According to r2SCAN meta-GGA, N substituting for O, with H added, near the a-HfO<sub>2</sub>/a-In<sub>2</sub>O<sub>3</sub> interface (2.3 Å from interface 1 on the amorphous In<sub>2</sub>O<sub>3</sub> side) (remark: one site in one model; a metastable level in HSE06; the glass itself may hold the carrier; the passivant doesn't stay bonded at the defect; includes a wider rearrangement of the stack; the same calculation in HSE06 missed its lab check) has a trap energy E<sub>T</sub> − E<sub>V</sub> for the +4/+3 transition, with respect to the a-In<sub>2</sub>O<sub>3</sub> valence band of 0.51 eV and a trap energy E<sub>T</sub> − E<sub>V</sub> for the +3/+2 transition, with respect to the a-In<sub>2</sub>O<sub>3</sub> valence band of 0.92 eV.